Simulation summary

Compound, System, Theory, Remark, Result
Hf-substitutional Y in freestanding ML 1T-HfS2, -, r2SCAN+rVV10, -, most stable charge with Fermi level in mid gap -1 e
a-InGaZnO4, "O atom (bonded to 2 In and 1 Ga; to 2 In and 1 Zn without the defect; 2.69 Å from the defect) at interstitial H (charge -1; as a hydroxyl; nearest metals Ga at 2.3 Å, In at 2.4 Å, Ga at 2.4 Å, Ga at 2.6 Å and In at 3.0 Å)", LAK on r2SCAN geometries, "such values missed their lab check; a learned potential made the glass; metals trap two of the electrons, and in HSE06 such forms are almost never as stable as charge +1; includes a lasting rearrangement of the glass", quadrupole coupling C_Q of ¹⁷O 2.93 MHz
"GaN(0001), with OH on three in four of the top Ga atoms and H2O on the rest", "etch step *Ga + *OH + HF(g) + H2O(g) → *Ga-F + H2O(g) + H2O(g) (HF turning OH into H2O, with H2O as the proton's relay), 1.05 nm² cell", transition-state theory on rev-vdW-DF2//r2SCAN+rVV10, "not checked against measurements; a barrierless path may exist; a lower path may exist; other bonds change too; the polar slab has an unscreened field; the products lie above the transition state; the surface is metastable, as it has a lower form", "log10 of the rate constant of crossing the barrier in s⁻¹ (from the adsorbed state, 25 °C) 5.9; log10 of the rate constant of crossing the barrier in s⁻¹ (from the adsorbed state, 250 °C) 9.0; log10 of the rate constant of crossing the barrier in s⁻¹ (from the adsorbed state, 600 °C) 10.6"
polar o-phase of Hf0.5Zr0.5O2 (Pca2₁), "clamped to the polar phase's (111) plane at +2% biaxial strain, in its own lowest orientation, one quasi-random Hf16Zr16O64 cell", r²SCAN, not checked against measurements, shortest edge of the pseudocubic cell 5.093 Å; middle edge of the pseudocubic cell 5.110 Å; longest edge of the pseudocubic cell 5.317 Å
N_O in amorphous In-Ga oxide (In:Ga = 1:1), "at an O site originally bonded to Ga at 1.84 Å, Ga at 1.84 Å, In at 2.18 Å, Fermi level at the conduction band minimum, against ½N2 and ½O2", HISS, "a learned potential made the glass; not checked against measurements, and a related check on crystals missed; one site in one model; includes a lasting rearrangement of the glass", formation energy (charge +1) 5.60 eV
Pmn21-HfO2 (polar orthorhombic) as a freestanding (010) slab 5 cation layers thick, "indexed on a 3.4 × 5.1 × 3.8 Å cell, bare", r2SCAN+rVV10, not checked against measurements; the k-mesh can miss a band edge, "electron affinity (from the bulk band edge, face with the higher vacuum level) 3.61 eV; electron affinity (from the bulk band edge, face with the lower vacuum level) 2.96 eV"
H2O adsorbed on α-cristobalite SiO2(101) with 4.9 OCH3 per nm², "coverage 0.61 per nm², intact", r2SCAN+rVV10, "at best metastable, as a reacted form is lower in r2SCAN+rVV10", net Bader charge on the adsorbate -0.02 e; vacuum level shift on adsorption 0.30 eV
gaseous GaMe2(OiPr)⁺, "doublet, cation of: isopropoxodimethylgallium", ωB97X-D3(BJ), -, Hirshfeld charge on the Ga atom 0.65 e; Hirshfeld charge on each methyl ligand -0.02 e; Hirshfeld charge on the isopropoxo ligand 0.39 e; Hirshfeld spin population on the Ga atom 0.01; Hirshfeld spin population on each methyl ligand 0.02; Hirshfeld spin population on the isopropoxo ligand 0.95
polar orthorhombic ZrO2 (space group 29) with cation-site La at 6.25% and compensating O vacancies on 1.56% of the O sublattice, "(001) film at +2% biaxial strain, one quasi-random Zr30La2O63 cell, single domain, axis 1 the long one and 3 along the polarization as counted from fluorite", r²SCAN, not checked against measurements, piezoelectric constant e33 -2.16 C/m²; piezoelectric constant e31 -3.56 C/m²; piezoelectric constant e32 -2.36 C/m²; piezoelectric constant e15 -0.77 C/m²; piezoelectric constant e24 0.40 C/m²
phosphosilicate glass (PSG) with P:Si = 1:8 (Si32P4O74 model), "one N2 molecule, at one cell's bottleneck, in a ring of 9 Si, 1 P and 10 O atoms, centred 2.15 Å from the nearest atom of the undisturbed glass, closest contact N to O 2.56 Å", rev-vdW-DF2 on r2SCAN+rVV10 geometries, not checked against measurements; the glass is a bond-switching model, "barrier to permeation (highest point of the easiest path through the glass, relative to the free gas) 0.98 eV; barrier to diffusion (highest point of the easiest path through the glass, relative to the lowest site) 1.09 eV"
the gas-phase dissociative ionization e⁻ + SiH3(iBu) → SiH2(iBu)⁺ + H + 2 e⁻, -, r2SCAN-D4//ωB97X-D3(BJ), not checked against measurements, thermochemical threshold energy at 0 K 10.54 eV
bare TiN(100) slab, "reaction Ru(chd)(CO)3 → Ru(chd)(CO)2* + CO* (Ru(chd)(CO)3 = tricarbonyl(1,3-cyclohexadiene)ruthenium) at a full inhibitor layer of butanethiol (bound by BuSH → C4H9S* + ½ H2; 5.6 per nm²), 1.78 nm² cell", optB88-vdW//r2SCAN+rVV10, "not checked against measurements; from a constrained structure, not a true saddle; the reference layer relaxed to a lower form", "transition-state energy (relative to the separated reactants) 6.35 eV; shift of the transition-state energy by the inhibitor (inhibited less uninhibited surface, each at its best site) 7.09 eV"
Ru(acac)3 adsorbed on Ru(0001) precovered with 0.6 acac per nm², "1.59 nm² cell, acac: acetylacetonate", rev-vdW-DF2, -, net Bader charge on the adsorbate -1.21 e; work function change on adsorption -0.92 eV; highest harmonic wavenumber of the adsorbate 3109 cm-1
SiCl4 on an initially clean (110) surface of GaSb, "coverage 0.63 per nm², intact", r2SCAN+rVV10, -, shortest nonbonded distance from adsorbate Cl to surface Ga 3.24 Å; largest change in Si-Cl bond length on adsorption 0.013 Å
Nb(110) with a terrace Cl coverage of 4.9 nm⁻², "etch step *NbCl2 + *Cl → NbCl3(g) (the Nb is an adatom, and takes Cl from the terrace), 1.23 nm² cell", RPBE//r2SCAN+rVV10, not checked against measurements; the saddle may be that of another motion, activation barrier 0.48 eV; reverse barrier (from the adsorbed products) 0.28 eV
CH3CHCH* → CH3CCH* + H* on Hf/N-terminated HfN(100), -, harmonic transition-state theory on r2SCAN+rVV10//rev-vdW-DF2, the same calculation in rev-vdW-DF2 missed its lab check on barriers; the program warned about an electronic state, "log10 of the forward rate constant in s⁻¹ (200 °C) 4.7; log10 of the forward rate constant in s⁻¹ (300 °C) 6.0; log10 of the forward rate constant in s⁻¹ (400 °C) 7.0; log10 of the backward rate constant in s⁻¹ (300 °C, per site at unit coverages) 5.9"
amorphous In-Ga-Zn oxide (In:Ga:Zn = 3:1:2), "In atom (bonded to 5 O; to 6 O without the defect; 3.42 Å from the defect) at interstitial H (charge +1; as a hydroxyl; nearest metals In at 2.6 Å, In at 2.6 Å, In at 2.7 Å, Ga at 2.8 Å and Ga at 2.9 Å)", LAK on r2SCAN geometries, "such values missed their lab check, which had only other elements; a learned potential made the glass", quadrupole coupling C_Q of ¹¹⁵In 219 MHz
gas-phase reaction SnCl3(OtBu) → SnCl3(OH) + Me2C=CH2, -, ωB97M-V//PBE0-D3(BJ), not checked against measurements, activation enthalpy at 298 K (one step) 212.0 kJ/mol; Gibbs energy of activation at 298 K and 1 bar (one step) 206 kJ/mol; Gibbs energy of activation at 500 K and 1 bar (one step) 203 kJ/mol; Gibbs energy of activation at 700 K and 1 bar (one step) 199 kJ/mol
the aqueous cleavage of the Si-N bond of Si(NHSiH3)2F-NHSiH3 (a cluster model of silicon nitride) by NH3, "3 further explicit waters, etchant at 1 mol/L, associative path", ωB97M-V/C-PCM//B3LYP-D4, this method missed its lab check; the change with temperature is unreliable; ωB97M-V's Si-N barriers are far below those from measured etch rates, "log10 of the Eyring rate per bond in s⁻¹ (80 °C, 1 mol/L of etchant) -0.6"
C diffusion along the Σ9 (221)[1-10] symmetric tilt grain boundary in fcc Rh, -, GGA-PBEsol, the same calculation in r2SCAN missed its lab check, "activation energy including any defect formation (along [1-10]) 0.44 eV; activation energy including any defect formation (along [11-4]) 2.06 eV; activation energy in the easiest direction minus the bulk's -1.38 eV; activation energy in the easiest direction minus the bulk's, plus the segregation energy -2.03 eV"
"NH3 adsorbed on bare cubic TaN(100), distorted", "coverage 0.65 per nm², intact", RPBE, "the thin slab distorts; the surface is metastable, as it has a lower form", shortest bond from adsorbate N to surface Ta 2.33 Å
interstitial O in amorphous In-Ga-Zn-O with an In:Ga:Zn atomic ratio of 10:1:1, mean over sites, DD-PBE0, "a learned potential made the glass; not checked against measurements, and a related check on crystals missed", transition level below conduction band (0/-2) 0.89 eV; transition level above valence band (0/-2) 1.86 eV
water-induced Si–Si bond scission in the Si(SiH3)F2-SiH3 cluster model of silicon in aqueous solution, "3 further explicit waters, in pure water, associative path", PBE0-D3(BJ)/SMD//B3LYP-D4, "this method missed its lab check; in ωB97M-V/SMD it lies below a neighboring minimum, so is no barrier from that side", "Gibbs energy of the third transition state relative to the separated reactants (3 H transfers, 25 °C) 60.3 kJ/mol"
isolated Te⁰–Tl⁰ atom pair, "lowest electronic state found, head-on collision, by centre-of-mass energy", scalar-relativistic r2SCAN, not checked against measurements, distance of closest approach (at 300 eV) 1.043 Å; distance of closest approach (at 1000 eV) 0.781 Å; distance of closest approach (at 3000 eV) 0.574 Å